{"formula": "bulk GaN (P63mc) in which selenium occupies 6.25% of the nitrogen positions (impurity density 2.7×10²¹ cm⁻³)", "case": "neutral dopants in a periodic supercell, undoped r2SCAN lattice parameters, without SOC", "xc": "r2SCAN meta-GGA", "remark": "not checked against measurements; its carriers are neither clearly free nor bound; the conduction band edge is ill-defined", "doping-induced shift of the lowest level of the split conduction band edge [eV]": -0.417, "unfolding weight of the lowest-energy CBM sublevel [%]": 68, "shift with doping of the next-to-lowest level of the split conduction band minimum (CBM) [eV]": 1.054, "spectral weight of the second-lowest level of the split conduction band edge [%]": 24}
{"formula": "bulk ZnO (P63mc) in which tin occupies 6.25% of the zinc positions (impurity density 2.6×10²¹ cm⁻³)", "case": "neutral dopants in a periodic supercell, undoped r2SCAN lattice parameters, without SOC", "xc": "TASK on r²SCAN geometries", "remark": "not checked against measurements; the conduction band edge is ill-defined", "doping-induced shift of the lowest level of the split conduction band edge [eV]": -1.375, "unfolding weight of the lowest-energy CBM sublevel [%]": 55, "shift with doping of the next-to-lowest level of the split conduction band minimum (CBM) [eV]": 1.157, "spectral weight of the second-lowest level of the split conduction band edge [%]": 40}
{"formula": "InAs (F-43m) with Ge on 3.12% of the In sites (5.6×10²⁰ cm⁻³)", "case": "periodic array of neutral dopants, at the undoped r2SCAN+rVV10 lattice, no spin-orbit coupling", "xc": "TASK on r²SCAN geometries", "remark": "not checked against measurements", "doping-induced shift of the lowest level of the split conduction band edge [eV]": -0.217, "unfolding weight of the lowest-energy CBM sublevel [%]": 86, "shift with doping of the next-to-lowest level of the split conduction band minimum (CBM) [eV]": 0.699, "spectral weight of the second-lowest level of the split conduction band edge [%]": 11}
{"formula": "4H-SiC:Te (P63mc, [Te] = 1.0×10²¹ cm⁻³, 2.08% of C sites)", "case": "periodic array of neutral dopants, site beside 4 Si (hexagonal), at the undoped r2SCAN lattice, site symmetry m, no spin-orbit coupling", "xc": "HSE06 on r²SCAN geometries", "remark": "not checked against measurements; another form is close in energy, and other methods may prefer it; the conduction band edge is ill-defined", "doping-induced shift of the lowest level of the split conduction band edge [eV]": -1.279, "unfolding weight of the lowest-energy CBM sublevel [%]": 14, "shift with doping of the next-to-lowest level of the split conduction band minimum (CBM) [eV]": -0.154, "spectral weight of the second-lowest level of the split conduction band edge [%]": 15, "doping-induced shift of the third-lowest sublevel of the split conduction band edge [eV]": -0.040, "spectral weight of the third-lowest level into which the conduction band edge splits [%]": 53}
{"formula": "N-doped 3C-SiC (F-43m) with 3.12% of the C sites substituted (1.5×10²¹ cm⁻³)", "case": "neutral dopants in a periodic supercell, undoped r2SCAN lattice parameters, without SOC", "xc": "LAK on r²SCAN geometries", "remark": "not checked against measurements", "doping-induced shift of the lowest level of the split conduction band edge [eV]": -0.224, "unfolding weight of the lowest-energy CBM sublevel [%]": 33, "shift with doping of the next-to-lowest level of the split conduction band minimum (CBM) [eV]": -0.038, "spectral weight of the second-lowest level of the split conduction band edge [%]": 67}
{"formula": "S-site-doped 2H-WS2 (P63/mmc) with an atomic ratio Br/(S + Br) of 1.56% (5.7×10²⁰ cm⁻³)", "case": "bulk layered material, ordered neutral dopants, lattice constants fixed at pristine r2SCAN+rVV10 values, SOC neglected", "xc": "LAK on r²SCAN+rVV10 geometries", "remark": "not checked against measurements; its carriers are neither clearly free nor bound; the conduction band edge is ill-defined", "energy shift upon doping of the lowest majority-spin level of the split conduction band minimum [eV]": -0.227, "spectral weight of the lowest majority-spin level of the split conduction band minimum [%]": 22, "2nd-lowest majority-spin CBM sublevel shift (doped minus undoped) [eV]": -0.108, "spectral weight of the second-lowest level into which the conduction band edge splits (majority spin) [%]": 30, "shift on doping of the third-lowest level into which the conduction band edge splits (majority spin) [eV]": -0.057, "spectral weight of the third-lowest level into which the conduction band edge splits (majority spin) [%]": 24}
{"formula": "3C-SiC (F-43m) at a substitutional P doping level of 7.6×10²⁰/cm³ (1.56% of C sites)", "case": "neutral dopants in a periodic supercell, undoped r2SCAN lattice parameters, without SOC", "xc": "HSE06 on r²SCAN geometries", "remark": "not checked against measurements", "doping-induced shift of the lowest level of the split conduction band edge [eV]": -0.214, "unfolding weight of the lowest-energy CBM sublevel [%]": 33, "shift with doping of the next-to-lowest level of the split conduction band minimum (CBM) [eV]": -0.030, "spectral weight of the second-lowest level of the split conduction band edge [%]": 67}
{"formula": "Si (Fd-3m) with N on 1.85% of the Si sites (9.2×10²⁰ cm⁻³)", "case": "periodic array of neutral dopants, at the undoped r2SCAN lattice, site symmetry 3m, no spin-orbit coupling", "xc": "TASK on r²SCAN geometries", "remark": "not checked against measurements; another form is close in energy, and other methods may prefer it", "energy shift upon doping of the lowest majority-spin level of the split conduction band minimum [eV]": -0.055, "spectral weight of the lowest majority-spin level of the split conduction band minimum [%]": 70, "2nd-lowest majority-spin CBM sublevel shift (doped minus undoped) [eV]": 0.382, "spectral weight of the second-lowest level into which the conduction band edge splits (majority spin) [%]": 21}
{"formula": "bulk Ge (Fd-3m) containing In_Ge defects at a site fraction of 1.56% (6.8×10²⁰ cm⁻³)", "case": "periodically repeated neutral dopants, lattice constants fixed at the undoped r2SCAN values, no SOC, L-point conduction band edge", "xc": "LAK on r²SCAN geometries", "remark": "not checked against measurements", "doping-induced shift of the lowest level of the split conduction band edge [eV]": 0.027, "unfolding weight of the lowest-energy CBM sublevel [%]": 83, "shift with doping of the next-to-lowest level of the split conduction band minimum (CBM) [eV]": 0.245, "spectral weight of the second-lowest level of the split conduction band edge [%]": 12}
{"formula": "4H-SiC:Ga (P63mc, [Ga] = 1.0×10²¹ cm⁻³, 2.08% of Si sites)", "case": "charge-neutral periodic doping, hexagonal site bonded to 4 carbon atoms, cell fixed to the undoped r2SCAN lattice, dopant site symmetry 3m, no spin-orbit interaction", "xc": "LAK on r²SCAN geometries", "remark": "not checked against measurements; another form is close in energy, and other methods may prefer it", "doping-induced shift of the lowest level of the split conduction band edge [eV]": 0.055, "unfolding weight of the lowest-energy CBM sublevel [%]": 88, "shift with doping of the next-to-lowest level of the split conduction band minimum (CBM) [eV]": 0.249, "spectral weight of the second-lowest level of the split conduction band edge [%]": 11}
{"formula": "heavily doped InP (F-43m) with 1.56% substitution of In by Si ([Si] = 3.1×10²⁰ cm⁻³)", "case": "ordered doping with neutral centers, lattice parameters constrained to undoped r2SCAN+rVV10 values, excluding spin-orbit coupling", "xc": "LAK on r²SCAN geometries", "remark": "not checked against measurements", "doping-induced shift of the lowest level of the split conduction band edge [eV]": -0.093, "unfolding weight of the lowest-energy CBM sublevel [%]": 90, "shift with doping of the next-to-lowest level of the split conduction band minimum (CBM) [eV]": 0.436, "spectral weight of the second-lowest level of the split conduction band edge [%]": 8}
{"formula": "bulk Ge (Fd-3m) containing P_Ge defects at a site fraction of 0.463% (2.0×10²⁰ cm⁻³)", "case": "periodically repeated neutral dopants, lattice constants fixed at the undoped r2SCAN values, no SOC, L-point conduction band edge", "xc": "LAK on r²SCAN geometries", "remark": "not checked against measurements", "doping-induced shift of the lowest level of the split conduction band edge [eV]": -0.093, "unfolding weight of the lowest-energy CBM sublevel [%]": 23, "shift with doping of the next-to-lowest level of the split conduction band minimum (CBM) [eV]": -0.024, "spectral weight of the second-lowest level of the split conduction band edge [%]": 74}
{"formula": "Ge (Fd-3m) with P on 3.12% of the Ge sites (1.4×10²¹ cm⁻³)", "case": "periodic array of neutral dopants, at the undoped r2SCAN lattice, no spin-orbit coupling, conduction band edge taken at L", "xc": "LAK on r²SCAN geometries", "remark": "not checked against measurements", "doping-induced shift of the lowest level of the split conduction band edge [eV]": -0.371, "unfolding weight of the lowest-energy CBM sublevel [%]": 23, "shift with doping of the next-to-lowest level of the split conduction band minimum (CBM) [eV]": -0.105, "spectral weight of the second-lowest level of the split conduction band edge [%]": 72}
{"formula": "4H-SiC (P63mc) with Ge on 6.25% of the C sites (3.0×10²¹ cm⁻³)", "case": "periodic array of neutral dopants, site beside 4 Si (hexagonal), at the undoped r2SCAN lattice, site symmetry 3m, no spin-orbit coupling", "xc": "HSE06 on r²SCAN geometries", "remark": "not checked against measurements; another form is close in energy, and other methods may prefer it", "doping-induced shift of the lowest level of the split conduction band edge [eV]": -0.482, "unfolding weight of the lowest-energy CBM sublevel [%]": 22, "shift with doping of the next-to-lowest level of the split conduction band minimum (CBM) [eV]": -0.122, "spectral weight of the second-lowest level of the split conduction band edge [%]": 8, "doping-induced shift of the third-lowest sublevel of the split conduction band edge [eV]": 0.112, "spectral weight of the third-lowest level into which the conduction band edge splits [%]": 62}
{"formula": "2H-MoSe2 (space group P63/mmc) doped with 2.0×10²¹ cm⁻³ niobium occupying 12.5% of the molybdenum sites", "case": "bulk layered material, ordered neutral dopants, lattice constants fixed at pristine r2SCAN+rVV10 values, SOC neglected", "xc": "TASK on r²SCAN+rVV10 geometries", "remark": "not checked against measurements", "minority-spin energy shift of the lowest split CBM component (doped minus undoped) [eV]": 0.080, "share of the minority-spin CBM spectral weight carried by the lowest split level [%]": 79, "doping-induced conduction-band-edge shift ΔEc for the second-lowest split component (minority spin) [eV]": 0.184, "spectral weight of the next-to-lowest minority-spin level formed by the splitting of the bottom of the conduction band [%]": 11}
{"formula": "heavily doped SiGe (F-43m) with 3.12% substitution of Si by Bi ([Bi] = 7.3×10²⁰ cm⁻³)", "case": "ordered alloy, neutral dopants in a periodic supercell, undoped r2SCAN lattice parameters, without SOC", "xc": "r2SCAN meta-GGA", "remark": "not checked against measurements", "doping-induced shift of the lowest level of the split conduction band edge [eV]": -0.077, "unfolding weight of the lowest-energy CBM sublevel [%]": 87, "shift with doping of the next-to-lowest level of the split conduction band minimum (CBM) [eV]": 0.075, "spectral weight of the second-lowest level of the split conduction band edge [%]": 8}
{"formula": "4H-SiC:Bi (P63mc, [Bi] = 1.3×10²¹ cm⁻³, 2.78% of C sites)", "case": "charge-neutral periodic doping, hexagonal site bonded to 4 silicon atoms, cell fixed to the undoped r2SCAN lattice, dopant site symmetry 3m, no spin-orbit interaction", "xc": "LAK on r²SCAN geometries", "remark": "not checked against measurements; another form is close in energy, and other methods may prefer it; its carriers are neither clearly free nor bound; the conduction band edge is ill-defined", "energy shift upon doping of the lowest majority-spin level of the split conduction band minimum [eV]": -0.615, "spectral weight of the lowest majority-spin level of the split conduction band minimum [%]": 43, "2nd-lowest majority-spin CBM sublevel shift (doped minus undoped) [eV]": -0.066, "spectral weight of the second-lowest level into which the conduction band edge splits (majority spin) [%]": 40, "shift on doping of the third-lowest level into which the conduction band edge splits (majority spin) [eV]": 0.900, "spectral weight of the third-lowest level into which the conduction band edge splits (majority spin) [%]": 9}
{"formula": "bulk Ge (Fd-3m) containing Bi_Ge defects at a site fraction of 0.781% (3.4×10²⁰ cm⁻³)", "case": "periodically repeated neutral dopants, lattice constants fixed at the undoped r2SCAN values, no SOC, L-point conduction band edge", "xc": "TASK on r²SCAN geometries", "remark": "not checked against measurements", "doping-induced shift of the lowest level of the split conduction band edge [eV]": -0.194, "unfolding weight of the lowest-energy CBM sublevel [%]": 16, "shift with doping of the next-to-lowest level of the split conduction band minimum (CBM) [eV]": -0.021, "spectral weight of the second-lowest level of the split conduction band edge [%]": 74}
{"formula": "N-substituted Si (Fd-3m, dopant site fraction 3.12%, dopant density 1.5×10²¹ cm⁻³)", "case": "periodic doping, neutral charge state, lattice vectors held at pristine r2SCAN values, 3m symmetry at the dopant, SOC off", "xc": "HSE06 on r²SCAN geometries", "remark": "not checked against measurements; another form is close in energy, and other methods may prefer it", "minority-spin energy shift of the lowest split CBM component (doped minus undoped) [eV]": -0.141, "share of the minority-spin CBM spectral weight carried by the lowest split level [%]": 57, "doping-induced conduction-band-edge shift ΔEc for the second-lowest split component (minority spin) [eV]": 0.380, "spectral weight of the next-to-lowest minority-spin level formed by the splitting of the bottom of the conduction band [%]": 32}
{"formula": "4H-SiC (P63mc) with P on 2.78% of the Si sites (1.3×10²¹ cm⁻³)", "case": "periodic array of neutral dopants, site beside 4 C (quasi-cubic), at the undoped r2SCAN lattice, site symmetry 3m, no spin-orbit coupling", "xc": "LAK on r²SCAN geometries", "remark": "not checked against measurements; another form is close in energy, and other methods may prefer it", "doping-induced shift of the lowest level of the split conduction band edge [eV]": -0.100, "unfolding weight of the lowest-energy CBM sublevel [%]": 87, "shift with doping of the next-to-lowest level of the split conduction band minimum (CBM) [eV]": 0.040, "spectral weight of the second-lowest level of the split conduction band edge [%]": 11}
{"formula": "W-doped InGaZnO4 (R3m, 6.25% of In sites, 7.7×10²⁰ cm⁻³)", "case": "crystal with Ga and Zn in separate layers, periodic array of neutral dopants, at the undoped r2SCAN lattice, site symmetry 3m, no spin-orbit coupling", "xc": "TASK on r²SCAN geometries", "remark": "not checked against measurements; dopant states pin the Fermi level, so the carrier count is an estimate", "energy shift upon doping of the lowest majority-spin level of the split conduction band minimum [eV]": -0.046, "spectral weight of the lowest majority-spin level of the split conduction band minimum [%]": 81, "2nd-lowest majority-spin CBM sublevel shift (doped minus undoped) [eV]": 0.289, "spectral weight of the second-lowest level into which the conduction band edge splits (majority spin) [%]": 18}
{"formula": "Tl-substituted β-Ga2O3 (C2/m, Tl on Ga sites, Tl/(Tl+Ga) = 8.33 at.%, 3.2×10²¹ cm⁻³)", "case": "periodic supercell, dopant charge state q = 0, site next to 6 O, undoped r2SCAN cell parameters, site point group m, SOC not included", "xc": "TASK on r²SCAN geometries", "remark": "not checked against measurements", "doping-induced shift of the lowest level of the split conduction band edge [eV]": -0.495, "unfolding weight of the lowest-energy CBM sublevel [%]": 88, "shift with doping of the next-to-lowest level of the split conduction band minimum (CBM) [eV]": 1.865, "spectral weight of the second-lowest level of the split conduction band edge [%]": 10}
{"formula": "Si3Ge (P-4m2) with Te on 6.25% of the Ge sites (7.5×10²⁰ cm⁻³)", "case": "ordered alloy, periodic array of neutral dopants, at the undoped r2SCAN lattice, no spin-orbit coupling", "xc": "TASK on r²SCAN geometries", "remark": "not checked against measurements", "doping-induced shift of the lowest level of the split conduction band edge [eV]": -0.389, "unfolding weight of the lowest-energy CBM sublevel [%]": 82, "shift with doping of the next-to-lowest level of the split conduction band minimum (CBM) [eV]": 0.286, "spectral weight of the second-lowest level of the split conduction band edge [%]": 14}
{"formula": "2H-MoS2 (space group P63/mmc) doped with 2.3×10²¹ cm⁻³ bromine occupying 6.25% of the sulfur sites", "case": "bulk layered material, ordered neutral dopants, lattice constants fixed at pristine r2SCAN+rVV10 values, SOC neglected", "xc": "LAK on r²SCAN+rVV10 geometries", "remark": "not checked against measurements; its carriers are neither clearly free nor bound; the conduction band edge is ill-defined", "energy shift upon doping of the lowest majority-spin level of the split conduction band minimum [eV]": -0.668, "spectral weight of the lowest majority-spin level of the split conduction band minimum [%]": 17, "2nd-lowest majority-spin CBM sublevel shift (doped minus undoped) [eV]": -0.206, "spectral weight of the second-lowest level into which the conduction band edge splits (majority spin) [%]": 54, "shift on doping of the third-lowest level into which the conduction band edge splits (majority spin) [eV]": 0.106, "spectral weight of the third-lowest level into which the conduction band edge splits (majority spin) [%]": 13}
{"formula": "4H-SiC:N (P63mc, [N] = 1.0×10²¹ cm⁻³, 2.08% of C sites)", "case": "neutral impurity under periodic boundary conditions, cubic-like (k) site surrounded by 4 Si, site-symmetry group 3m, cell held at the undoped r2SCAN lattice, without spin-orbit coupling", "xc": "r2SCAN meta-GGA", "remark": "not checked against measurements; another form is close in energy, and other methods may prefer it", "doping-induced shift of the lowest level of the split conduction band edge [eV]": -0.288, "unfolding weight of the lowest-energy CBM sublevel [%]": 29, "shift with doping of the next-to-lowest level of the split conduction band minimum (CBM) [eV]": -0.009, "spectral weight of the second-lowest level of the split conduction band edge [%]": 66}
{"formula": "4H-SiC:Sb (P63mc, [Sb] = 1.0×10²¹ cm⁻³, 2.08% of C sites)", "case": "charge-neutral periodic doping, hexagonal site bonded to 4 silicon atoms, cell fixed to the undoped r2SCAN lattice, dopant site symmetry 3m, no spin-orbit interaction", "xc": "r2SCAN meta-GGA", "remark": "not checked against measurements; another form is close in energy, and other methods may prefer it", "doping-induced shift of the lowest level of the split conduction band edge [eV]": -0.470, "unfolding weight of the lowest-energy CBM sublevel [%]": 23, "shift with doping of the next-to-lowest level of the split conduction band minimum (CBM) [eV]": -0.078, "spectral weight of the second-lowest level of the split conduction band edge [%]": 8, "doping-induced shift of the third-lowest sublevel of the split conduction band edge [eV]": 0.011, "spectral weight of the third-lowest level into which the conduction band edge splits [%]": 64}
{"formula": "Sb-doped InGaZnO4 (R3m, 6.25% of In sites, 7.7×10²⁰ cm⁻³)", "case": "gallium and zinc occupying different crystal layers, neutral dopant superlattice, r2SCAN cell parameters of the undoped host, SOC excluded", "xc": "r2SCAN meta-GGA", "remark": "not checked against measurements; the conduction band edge is ill-defined", "doping-induced shift of the lowest level of the split conduction band edge [eV]": -0.569, "unfolding weight of the lowest-energy CBM sublevel [%]": 55, "shift with doping of the next-to-lowest level of the split conduction band minimum (CBM) [eV]": 0.558, "spectral weight of the second-lowest level of the split conduction band edge [%]": 44}
{"formula": "4H-SiC:N (P63mc, [N] = 1.0×10²¹ cm⁻³, 2.08% of Si sites)", "case": "charge-neutral periodic doping, hexagonal site bonded to 4 carbon atoms, cell fixed to the undoped r2SCAN lattice, dopant site symmetry 3m, no spin-orbit interaction", "xc": "LAK on r²SCAN geometries", "remark": "not checked against measurements; another form is close in energy, and other methods may prefer it", "energy shift upon doping of the lowest majority-spin level of the split conduction band minimum [eV]": -0.133, "spectral weight of the lowest majority-spin level of the split conduction band minimum [%]": 20, "2nd-lowest majority-spin CBM sublevel shift (doped minus undoped) [eV]": 0.082, "spectral weight of the second-lowest level into which the conduction band edge splits (majority spin) [%]": 65, "shift on doping of the third-lowest level into which the conduction band edge splits (majority spin) [eV]": 0.127, "spectral weight of the third-lowest level into which the conduction band edge splits (majority spin) [%]": 10}
{"formula": "tetragonal SnO2 (P42/mnm) doped with 5.7×10²⁰ cm⁻³ Bi (2.08% of the Sn sites)", "case": "neutral dopants in a periodic supercell, undoped r2SCAN lattice parameters, without SOC", "xc": "LAK on r²SCAN geometries", "remark": "not checked against measurements; the conduction band edge is ill-defined", "minority-spin energy shift of the lowest split CBM component (doped minus undoped) [eV]": -0.429, "share of the minority-spin CBM spectral weight carried by the lowest split level [%]": 64, "doping-induced conduction-band-edge shift ΔEc for the second-lowest split component (minority spin) [eV]": 0.607, "spectral weight of the next-to-lowest minority-spin level formed by the splitting of the bottom of the conduction band [%]": 35}
{"formula": "Se-site-doped 2H-MoSe2 (P63/mmc) with an atomic ratio Cl/(Se + Cl) of 2.08% (6.7×10²⁰ cm⁻³)", "case": "bulk layered material, ordered neutral dopants, lattice constants fixed at pristine r2SCAN+rVV10 values, SOC neglected", "xc": "LAK on r²SCAN+rVV10 geometries", "remark": "not checked against measurements", "doping-induced shift of the lowest level of the split conduction band edge [eV]": -0.105, "unfolding weight of the lowest-energy CBM sublevel [%]": 45, "shift with doping of the next-to-lowest level of the split conduction band minimum (CBM) [eV]": 0.007, "spectral weight of the second-lowest level of the split conduction band edge [%]": 47}
{"formula": "bulk Ge (Fd-3m) containing Bi_Ge defects at a site fraction of 1.56% (6.8×10²⁰ cm⁻³)", "case": "periodically repeated neutral dopants, lattice constants fixed at the undoped r2SCAN values, no SOC, L-point conduction band edge", "xc": "HSE06 on r²SCAN geometries", "remark": "not checked against measurements", "doping-induced shift of the lowest level of the split conduction band edge [eV]": -0.265, "unfolding weight of the lowest-energy CBM sublevel [%]": 20, "shift with doping of the next-to-lowest level of the split conduction band minimum (CBM) [eV]": -0.055, "spectral weight of the second-lowest level of the split conduction band edge [%]": 74}
{"formula": "heavily doped InAs (F-43m) with 3.7% substitution of As by O ([O] = 6.6×10²⁰ cm⁻³)", "case": "ordered doping with neutral centers, lattice parameters constrained to undoped r2SCAN+rVV10 values, excluding spin-orbit coupling", "xc": "LAK on r²SCAN geometries", "remark": "not checked against measurements; its carriers are neither clearly free nor bound; the conduction band edge is ill-defined", "doping-induced shift of the lowest level of the split conduction band edge [eV]": -0.875, "unfolding weight of the lowest-energy CBM sublevel [%]": 47, "shift with doping of the next-to-lowest level of the split conduction band minimum (CBM) [eV]": 0.493, "spectral weight of the second-lowest level of the split conduction band edge [%]": 48}